## anatase hafnium dioxide
MACE-MPA-0 (machine-learned potential) results
relative energy (fluorite-type polymorph taken as zero): -68.21 meV/atom

## monoclinic zirconium oxide in P2$_1$/c
DFT-LDA results
relative energy (fluorite-type polymorph taken as zero): -29.98 meV/atom